DFT results

FrYPo2 (space group P6_3/mmc) by r2SCAN+rVV10 -> shortest Y–Po distance 3.19 Å, shortest Fr–Po distance 3.89 Å